At the PBEsol level, Zn substitution for Ti at the (131) TB of C54 TiSi<sub>2</sub> (one impurity atom per 0.73 nm², a being the shortest cell edge and c the longest) (remark: not checked against measurements) shows a Rice-Wang ΔW<sub>sep</sub> per solute, most favorable free-surface site on either side of the fracture (< 0 embrittling) of -1.82 eV.

At the ωB97M-V/C-PCM//B3LYP-D4 level, OH⁻-induced Si–Si cleavage of Si(SiH<sub>3</sub>)<sub>2</sub>(OH)-SiH<sub>3</sub> in water (cluster model for Si) (associative attack at 1 molar etchant, with 4 more water molecules included explicitly) (remark: this method missed its lab check) shows a Gibbs free energy of association of the separated reactants into the reactant complex at 25 °C of -17.3 kJ mol⁻¹, a Gibbs free energy of the first transition state (Si-O bond formation and H transfer) relative to the separated reactants at 25 °C of 27.4 kJ mol⁻¹, a Gibbs free energy of the first intermediate (adduct) relative to the separated reactants at 25 °C of 7.6 kJ mol⁻¹, a Gibbs free energy of TS2 (Si–Si bond cleavage) relative to the separated reactants at 25 °C of 19.8 kJ mol⁻¹, a G(INT2) − G(separated reactants) at 25 °C (bond broken, new group on the center) of -4.0 kJ mol⁻¹ and a G<sub>rel</sub> of the 3rd TS (H transfer, T = 25 °C, zero at separated reactants) of 0.5 kJ mol⁻¹.

According to r²SCAN with semicore states, a Zn atom (bonded to 4 O at 1.97 to 2.00 Å) in amorphous In-Zn mixed oxide with a molar In-to-Zn ratio of 1:5 (defect-free, melt-quenched sample 3) (remark: such values missed their lab check; a learned potential made the glass) has a ⁶⁷Zn quadrupolar coupling constant C_Q of 5.5 MHz.

At the PBEsol at r²SCAN's lattice level, the H<sub>i</sub>–Ca<sub>Y</sub> complex in cubic yttrium(III) oxide in Ia-3, #206 (charge 0, C1 symmetry, local vibrational mode: the 3rd highest of 3, a bend or wag of H across its bond to O) shows a harmonic vibrational wavenumber of 773 cm⁻¹.

At the HSE06 ΔSCF on r²SCAN+rVV10 geometries level, an I atom (bonded to Hf, and to Ge of the surface; I-Hf 2.86 Å, I-surface Ge 2.92 Å; one of 2 alike) of intact adsorbed HfI4 on adsorbate-free Ge(100) with buckled Ge-Ge dimers in a p(2×2) arrangement (at a coverage of 0.78/nm²) (remark: its lab check passed, but had no case like this) shows an I 3d5/2 binding energy (referenced to the vacuum level of the adsorbate-free surface, calibrated to one measured line) of 624.74 eV.

At the r²SCAN+rVV10 level, an isolated Al adatom at an Cu-alloyed B-type step edge on Al(111) (Cu in alternate edge sites) (remark: this method missed its lab check on metal adatoms; the added element's arrangement is assumed) shows an energy change on adsorbing a free atom at the step's foot (negative if bound) of -3.456 eV.

At the rev-vdW-DF2 level, the band of the Si-O stretch of OH bonded to Si (2 modes per cell) at the reacting site before the step Hf-O-H* + GaMe3 → Hf-O-GaMe2* + CH4 (earlier: HfCl4 binds at O-H and loses Cl as HCl, then H2O replaces the grafted group's Cl with OH, releasing HCl (three times)) on SiO<sub>2</sub>(101) (α-cristobalite, 4.9 single silanols/nm²) (cell area 1.6 nm²) (remark: such values missed their lab check in r2SCAN+rVV10) shows an intensity-weighted centroid of the harmonic frequencies of 919 cm⁻¹.

At the HSE06 level, the S<sub>O</sub>–S<sub>O</sub> complex in monoclinic hafnium dioxide in P2<sub>1</sub>/c, #14 (charge +1, spin 1/2, on the O site with 3 Hf at a mean 2.08 Å and the O site with 3 Hf at a mean 2.08 Å, about C1 symmetry, nucleus: S with 4 Hf at 2.40 to 3.08 Å and 1 S at 2.54 Å, part of the defect, 2.54 Å from the atom with the most spin) (remark: this charge is never the stable one; the isotropic part lacks core polarization) shows an isotropic component of the sulfur-33 hyperfine interaction of 88.2 MHz and a ³³S anisotropic hf interaction constant b (A<sub>parallel</sub> = a<sub>iso</sub> + 2b) of 27.9 MHz.

According to PBEsol, HfC in Fm-3m (in tension along [110], other stresses relaxed) (remark: past the first instability in r2SCAN) has a true stress at 17.5% elongation of 51.5 GPa, a true stress at 20% elongation of 54.8 GPa, a true stress at 22.5% elongation of 57.2 GPa, a true stress at 25% elongation of 58.6 GPa, a true stress at 27.5% elongation of 59.3 GPa and a true stress at 30% elongation of 59.3 GPa.

At the harmonic transition-state theory on RPBE//rev-vdW-DF2 level, the reaction AlH(dmap)* → AlH* + dmap* on Al/Cu-terminated η2-CuAl(001) (axes b < c < a) (dmap: 1-dimethylamino-2-propoxide) shows a log₁₀ of the forward rate constant k<sub>f</sub> (s⁻¹) at 200 °C of -1.5, a log₁₀ of the forward rate constant k<sub>f</sub> (s⁻¹) at 300 °C of 1.0, a log₁₀ of the forward rate constant k<sub>f</sub> (s⁻¹) at 400 °C of 2.8 and a log10 of the backward rate constant in site⁻¹ s⁻¹ at 300 °C and unit coverages of 5.1.

At the r²SCAN molecular dynamics level, the recoil ejection of H from the surface of reconstructed amorphous Al<sub>2</sub>O<sub>3</sub> with OH (6.896 eV H recoil perpendicular to and away from the surface, outermost site, 1 H–O surface bond, cell area 1.11 nm², 0 K, one run) (remark: a learned potential made the glass) shows a peak pull-back force F<sub>max</sub>(H) of 5.35 eV/Å, a hydrogen height increase Δh at peak force of 0.79 Å, a polar ejection angle θ as the H clears the surface of 68 degrees, an in-plane kinetic energy of H on leaving the surface of 1.02 eV, a kinetic energy in the slab upon escape of the hydrogen atom of 0.15 eV and a maximum displacement magnitude among slab atoms when the H recoil has just cleared the surface of 0.23 Å.

According to r²SCAN-D4/SMD//B3LYP-D4, the wet-etch step in which aqueous HF<sub>2</sub>⁻ breaks the Ti-O bond of the TiO<sub>2</sub> cluster model Ti(OH)<sub>3</sub>-OTi(OH)<sub>3</sub> (1 supplementary explicit water, [etchant] 1 mol/L, the new group coordinating to the metal as the first step) (remark: this method missed its lab check; includes the metal's uptake of water; the metal may hold too few waters; with so few waters the separated reactants lie too high, so the etchant seems too reactive; forms with a further bridge, which can be much lower, were left out) has a ΔG(separated reactants → product complex) at 25 °C of -32.3 kJ mol⁻¹.

According to r²SCAN+rVV10//rev-vdW-DF2, the reaction NO* → N* + O* on Al/Cu-terminated θ-CuAl2(101) (remark: the same calculation in rev-vdW-DF2 missed its lab check) has an E<sub>a</sub> from the adsorbed reactant of 0.10 eV.

At the PBEsol on HSE06 geometries level, the Mg<sub>Ga</sub>–Mg<sub>Ga</sub> complex in zinc-blende gallium(III) phosphide (charge -1, spin 1/2, about C2v symmetry, nucleus: P with 4 Ga at 2.35 to 2.37 Å, 3.76 Å from the atom with the most spin, mean of 4 alike) (remark: probably depends on the cell's size) shows a Voronoi spin population of the atom of 0.020 electrons.

According to PBE0-D4//rev-vdW-DF2, solid Yb(C12H26N5)(C5H5)2 (C12H26N5 has SMILES CC(C)N=C(N=C(N(C)C)N(C)C)[N-]C(C)C) (molecular crystal, space group P-1, 2 formula units per primitive cell) (remark: the same calculation in rev-vdW-DF2 missed its lab check on differences between like compounds) has a ΔE<sub>sub</sub> (static, no vibrations) of 122.1 kJ mol⁻¹, a molar enthalpy of sublimation at T = 298 K, taken as the electronic sublimation energy minus 2RT of 117.1 kJ mol⁻¹ and a DFT-D4 dispersion term in the electronic sublimation energy of 142.6 kJ mol⁻¹.

According to r2SCAN, polar orthorhombic (Pca21) ZrO2 with Ca on 6.25% of the cation sites and compensating vacancies on 3.12% of the O sites ((111) film at 0% biaxial strain, one quasi-random Zr30Ca2O62 cell, uniform polarization reversal with oxygen crossing the cation planes, through Pbcm) (remark: not checked against measurements; the polar phase is strongly distorted) has a polarization switching barrier of 160.2 meV per formula unit, a ΔE between final and initial polarization states, E<sub>final</sub> − E<sub>initial</sub>, with dopants kept on their original sites of 8.2 meV per formula unit and a ferroelectric polarization P<sub>s</sub> along c, half of the total reversal 2P_s of 76.5 μC/cm2.

At the PBE0-D3(BJ) on r²SCAN+rVV10 geometries level, one He atom in hydrogenated amorphous silicon carbide (SiC:H) with 42% H (modelled as Si40C44H60) (at one cell's bottleneck, in a ring of 13 Si and 13 C atoms, centred 1.23 Å from the nearest atom of the undisturbed glass, closest contact He to H 1.78 Å) (remark: not checked against measurements; the glass is a bond-switching model) shows a percolation barrier for permeation through the glass, measured from the free gas of 0.55 eV and a bottleneck energy of the easiest diffusion path through the glass, relative to the most stable site of 0.57 eV.

At the ωB97X-D3(BJ) level, the TS for gas-phase protolytic ligand exchange between ScCl<sub>3</sub> and CH<sub>3</sub>C(O)OH forming Sc(CH<sub>3</sub>C(O)O)Cl<sub>2</sub> with release of HCl (singlet-state reaction) shows an imaginary frequency ν‡ (absolute value) of 298 cm⁻¹ and a total Hirshfeld charge of the reactant 1 fragment of -0.01 e.

At the optB86b-vdW level, monolayer SnSe2 on a polar monolayer of CuBiP2Se6 (√3×√3 on 1×1 cells, rotated by 30°, the polar layer strained to fit, the polar layer's dipole away from SnSe2, which lies on its side without the Cu) (remark: not checked against measurements; sensitive to the choice of valence shells) shows an interlayer binding energy of 20.76 meV/Å² and a perpendicular distance between facing atomic planes of neighbouring layers of 3.030 Å.

At the HISS level, the F<sub>i</sub>–Mg<sub>Zn</sub> complex in monoclinic InGaZnO<sub>4</sub> (IGZO) in P2/m, #10 (ordered cation arrangement, net magnetization 2 μB (q = +1), 1 μB (q = 0), local-minimum rather than ground-state structure for q = 0) (remark: the same atoms are lower as another defect; the spin is unsure; from an extrapolated curve; such values missed their lab check) shows an energy released on relaxing charge state +1 from the equilibrium geometry of charge state 0 to its own of 1.36 eV and a dimensionless Huang–Rhys coupling constant S for the defect relaxing in charge state +1 from its charge 0 geometry of 47.

According to r2SCAN, a Zn atom (bonded to 4 O; 3.70 Å from the defect) at an O vacancy (charge 0; the missing O was bonded to 1 Ga and 2 Zn; nearest metals Ga at 1.5 Å, Zn at 1.5 Å, Zn at 1.8 Å, Ga at 3.1 Å and Zn at 3.2 Å) in amorphous Ga-Zn oxide (Ga:Zn = 1:5) (remark: not checked against measurements; a learned potential made the glass; with the core hole its sign may differ) has an initial-state zinc 1s core-electron binding energy minus its mean value in the film without defects of 0.15 eV and an initial-state ΔBE(Zn 1s) vs. the same atom without the defect of 0.00 eV.

At the ωB97M-V/SMD//B3LYP-D4 level, the aqueous cleavage of the Si-O bond of Si(OH)3-OC(O)CH3 (a cluster model of deposited SiO2) by water (helped by H3PO4) (associative attack at 1 molar etchant, with 3 more water molecules included explicitly) (remark: this method missed its lab check) shows a Gibbs free energy of association of the separated reactants into the reactant complex at 25 °C of 10.7 kJ mol⁻¹, a Gibbs free energy of the first intermediate (adduct) relative to the separated reactants at 25 °C of 44.4 kJ mol⁻¹, a G<sub>rel</sub> of intermediate 2 (adduct, 25 °C, reference: reactants at infinite separation) of 39.8 kJ mol⁻¹, a relative Gibbs energy of TS3 (Si-O scission, 25 °C, separated reactants = 0) of 51.7 kJ mol⁻¹ and a ΔG(separated reactants → product complex) at 25 °C of -3.6 kJ mol⁻¹.

At the r²SCAN+rVV10 level, a Cl atom (in AlCl2; bonded to Al, and to Ga of the surface; accepting an H bond from O) of the adsorbed product of the step O-H* + AlCl3 → O-AlCl2* + HCl on hydroxylated β-Ga<sub>2</sub>O<sub>3</sub>(010) surface with 5.8 terminal and 5.8 bridging OH groups per nm² (at a coverage of 0.73/nm²) (remark: the product may have lower forms) shows a length of the Cl–Al bond of 2.30 Å, a chlorine–gallium bond distance to the surface of 2.55 Å, a H-to-acceptor distance in the hydrogen bond received from oxygen of 2.43 Å and a height along the surface normal, measured from the adsorbate-free slab's topmost heavy atom of 0.2 Å.

According to r²SCAN+rVV10//rev-vdW-DF2, SiH<sub>3</sub>SiH<sub>2</sub> on Mo(321) with 3.6 preadsorbed N(CH<sub>3</sub>)<sub>2</sub> per nm² (surface cell area 1.11 nm²) (remark: the same calculation in rev-vdW-DF2 missed its lab check on clean surfaces; an adsorbed state may be short-lived) has a formation energy relative to SiH<sub>4</sub>(g) and H<sub>2</sub>(g) of -1.00 eV.

At the optB86b-vdW on r²SCAN geometries level, vacancy-mediated Ca diffusion in cubic NiAl (nickel monoaluminide) in Pm-3m, #221 (occupying the Al lattice site, associated with a missing Al atom) (remark: not checked against measurements; activation energies built on it missed their lab check) shows a 3D migration barrier of 2.14 eV and a maximum saddle-point energy of the dopant-moving jumps, with the lowest dopant–vacancy pair as zero of 2.14 eV.

At the r2SCAN level, an O atom (bonded to 1 In and 3 Zn; 3.16 Å from the defect) at an O vacancy (charge +2; the missing O was bonded to 5 Zn; nearest metals Zn at 2.0 Å, Zn at 2.1 Å, Zn at 2.1 Å, Zn at 2.5 Å and Zn at 2.5 Å) in amorphous In-Zn mixed oxide with a molar In-to-Zn ratio of 1:2 (remark: not checked against measurements; a learned potential made the glass; includes a lasting rearrangement of the glass; without the cell's charged background, about 0.2 eV higher per unit of positive charge; with the core hole its sign may differ) shows an initial-state oxygen 1s core-electron binding energy minus its mean value in the film without defects of 0.00 eV and an initial-state ΔBE(O 1s) vs. the same atom without the defect of -0.29 eV.

At the r²SCAN on HSE06 geometries level, the Nb<sub>Zr</sub>–F<sub>O</sub> complex in monoclinic zirconium oxide (charge +1, spin 1/2, on the O site with 3 Zr at a mean 2.09 Å, about C1 symmetry, nucleus: Nb with 6 O at 1.99 to 2.22 Å and 1 F at 2.23 Å, part of the defect and with the most spin) (remark: transition-metal guests' couplings missed their lab check; the orbital term is left out, and may be large; in a test radical the isotropic part was over 25% off the all-electron value) shows an anisotropic hyperfine constant b of ⁹³Nb (A∥ = a + 2b) of -97.5 MHz.

At the HSE06 level, the point defect C<sub>S</sub> in 2H-tungsten disulphide in P6<sub>3</sub>/mmc, #194 (2H polytype, at the measured lattice, charge -1, C3v symmetry, local vibrational mode: the 2nd highest of 2) shows a harmonic vibrational wavenumber of 627 cm⁻¹.

According to optB88-vdW//rev-vdW-DF2, the reaction cyclo[C(CH2CH3)(SiCl2)CHCHCHCH]* → (EtCp)* + SiCl2* on Ni/Si-terminated NiSi(010) (axes b < a < c) (remark: the same calculation in rev-vdW-DF2 missed its lab check) has an E<sub>a</sub> from the adsorbed reactant of 1.15 eV.

At the transition-state theory on r²SCAN+rVV10 level, the reaction OH* + H* → O* + H2(g) (elimination from an adsorbed fragment; the group's H leaves with the other site's H, and its O atom bonds to that site) at two neighbouring top atoms (Al-OH and Al-H) on H/AlN(0001), with the reaction site excluded from the H coverage (H-covered to 0.75 monolayer, 1.00 nm² periodic surface cell) (remark: not checked against measurements; the surface rearranged as it relaxed) shows a base-10 logarithm of the rate constant (s⁻¹) at 1100 °C, with the start of the path as the reference state of 10.4, a base-10 logarithm of the rate constant (s⁻¹) at 1350 °C, with the start of the path as the reference state of 10.8 and a base-10 logarithm of the rate constant (s⁻¹) at 1600 °C, with the start of the path as the reference state of 11.1.

According to HSE06, C14 YOs<sub>2</sub> (remark: not checked against measurements; the lattice has imaginary phonons at 295 K in one or more functionals; this method has a lower state, which isn't used) has a combined area of the spin-up and spin-down Fermi surfaces of 25.2 Å⁻², an average Fermi velocity of 3.97 ×10⁵ m/s and a g(E<sub>F</sub>), electronic density of states per atom at the Fermi level of 0.871 states/(eV atom).

At the r2SCAN level, layered hexagonal (held flat) Zn0.67Mg0.33O with Li on 8.33% of the cation sites and compensating vacancies on 4.17% of the O sites (stress-free, one quasi-random Zn28Mg16Li4O46 cell) (remark: the same calculation in HSE06 missed its lab check) shows a theoretical band gap (counting any defect levels) of 1.61 eV.